Calculated properties

| Crystal | Symmetry | Functional | Volume per atom [Å^3/atom] |
|---|---|---|---|
| Ni4TiSiO8 | F-43m | CHGNet 0.3.0 (machine-learned potential) | 10.2 |